Calculated properties

| formula | space group | case | theory | remark | result |
|---|---|---|---|---|---|
| Hf(CH3O)4···NH2 pre-reaction complex for gas-phase abstraction leading to Hf(CH3O)3(HCHO) + NH3 | - | spin multiplicity 2 | r2SCAN-D4//ωB97X-D3(BJ) | not checked against measurements | H − H(separated reactants) at 298 K -49.9 kJ/mol |
| otherwise clean Si(001)-(2×1) surface whose top layer is Ge | - | reaction SnH2* → SnH* + H* (decomposition of an adsorbed fragment; the group's H moves to a surface Ge atom that is bonded to its site) bridging neighbouring atoms of two dimers in one row (Ge and Ge), cell area 2.36 nm² | r2SCAN+rVV10 | this method missed its lab check on barriers; the reference surface relaxed to a lower form | energy barrier 0.53 eV; Ea,rev 0.87 eV |
| elementary step SiHCl3* → SiCl3* + H* on the Si-precovered (15.8 per nm²) Si-terminated PtSi(011) surface, axes b < a < c | - | supercell area of 1.58 nm² | rev-vdW-DF2 | the saddle has no imaginary mode on a rigid slab; the search may have missed a lower arrangement of the layer | dTS(Si-H), breaking bond 1.64 Å; net atomic Bader charges summed over the adsorbate in the transition state -0.47 e; zero-point energy correction to the forward activation energy -0.07 eV |
| gaseous Mo(NH2NH)CpCl2 | - | - | r2SCAN-D4//ωB97X-D3(BJ) | - | singlet energy relative to the triplet 23.0 kJ/mol |
| reaction Cu(Me-amd)* → Cu(CH3NC(CH3)NCH2)* + H* on Al-terminated θ-CuAl2(001) precovered with 15.7 Al per nm² | - | 1.46 nm² cell, Me-amd: N,N'-dimethylacetamidinate | RPBE//rev-vdW-DF2 | the surface itself rearranges; the clean surface was searched harder than the layer; no saddle was found on the path; the clean surface's value is doubtful | shift in the gas-referenced energy maximum of the proposed path relative to the clean surface 0.08 eV |
| zinc-blende GaAs | - | O_As-Te_As, charge +1, spin 1/2, about C1 symmetry, nucleus: Ga with 3 As at 2.46 Å, with the most spin | DD-PBE0 on HSE06 geometries | this charge is never the stable one | Voronoi spin population of the atom 0.328 electrons |
| Cl on O's site in amorphous In-Ga-Zn oxide (In:Ga:Zn = 3:1:1) | - | mean over sites | r²SCAN | a learned potential made the glass; not checked against measurements; a lower hop is often missed; one hop doesn't show how mobile it is | minimum hopping barrier Eb of Cl in charge state +1 1.78 eV |
| Ru on the Ti sublattice at the (113) twin in C54 TiSi2 | - | 1.4 solute atoms per nm², axes named a < b < c | RPBE | not checked against measurements | segregation energy from the same sort of site in bulk TiSi2 (negative if bound) at the most stable site -1.01 eV |
| zinc-blende GaP | F-43m | vacancy of P, net spin 0 μB at charge -1 and 1 μB at charge -2 | HSE06 | one charge is never the lowest (negative U) | E(-/2-) - E_VBM 2.10 eV; E_CBM - E(-/2-) 0.15 eV |
| baddeleyite (ZrO2) | - | Tc_Zr, charge +2, spin 1/2, about C1 symmetry, nucleus: Zr with 7 O at 2.04 to 2.27 Å, 3.44 Å from the atom with the most spin | PBEsol on HSE06 geometries | hardly checked against measurements for such a metal; the isotropic part is numerically unsure by about 3 MHz; the isotropic part lacks core polarization | ⁹¹Zr isotropic hyperfine coupling constant -15.6 MHz |
| the second intermediate in the aqueous cleavage of the Y-O bond of YF2(H2O)-OY(OH)2(H2O) (a cluster model of Y2O3) by H3PO4 | - | 3 further explicit waters, etchant at 1 mol/L, a path on which the metal first binds the new group; at this point: with the bond whole and a new group other than water on the metal | ωB97M-V/SMD//B3LYP-D4 | - | Y-O Wiberg bond order (bond to the leaving group) 0.40; charge of the central Y in Knizia's intrinsic atomic orbital scheme 1.38 e; q_IAO(leaving O) -0.84 e |
| aqueous-phase scission of the Si-C linkage by F⁻ in the Si(CH3)(OH)2-CH3 cluster representing a low-κ organosilicate dielectric | - | 3 added explicit waters, c(etchant) = 1 mol/L, along the associative path | B3LYP-D4/C-PCM | this method missed its lab check | Gibbs free energy at 25 °C of the upper point relative to the lower point (points taken from the ωB97M-V barrier) 191.4 kJ/mol |
| Zn2SnO4 (P4122) with Ga on 6.25% of the Zn sites (1.5×10²¹ cm⁻³) | - | periodic array of neutral dopants, site beside 6 O, at the undoped r2SCAN lattice, site symmetry 2, no spin-orbit coupling | HSE06 on r2SCAN geometries | not checked against measurements; another form is close in energy, and other methods may prefer it | free-electron density normalized to the dopant density (n/N_dop) 1 |
| chd adsorbed on Mo/Si-terminated tetragonal MoSi2(110) | - | chd: 1,3-cyclohexadiene | rev-vdW-DF2 | this method missed its lab check on binding energies | Gibbs adsorption energy within the harmonic approximation at 200 °C and 10 Pa -0.53 eV; Gibbs adsorption energy within the harmonic approximation at 300 °C and 10 Pa -0.24 eV; Gibbs adsorption energy within the harmonic approximation at 400 °C and 10 Pa 0.06 eV |
| GaN(10-10), with one NH2 on each top Ga and one H on each top N, after replacing 1.0 NH2 per nm² by Br | - | 0.99 nm² cell | r2SCAN+rVV10 | from a provisional projection | mean ICOHP per Br–Ga bond, added Br with 1 Ga neighbours -5.66 eV; average covalent bond order ICOBI between Br and Ga for newly added Br bonded to 1 Ga 0.78 |
| reaction AlH(iPr-amd)* → AlH* + iPr-amd* on Al-terminated NiAl(100) | - | iPr-amd: N,N'-diisopropylacetamidinate | harmonic transition-state theory on optB88-vdW//rev-vdW-DF2 | the same calculation in rev-vdW-DF2 missed its lab check on barriers; the barrier may be too low, as DFT didn't follow the whole path | log10(kf/s⁻¹) at 200 °C 4.3; log10(kf/s⁻¹) at 300 °C 6.0; log10(kf/s⁻¹) at 400 °C 7.2; log10 kb (s⁻¹ per site, unit coverages) at 300 °C 1.9 |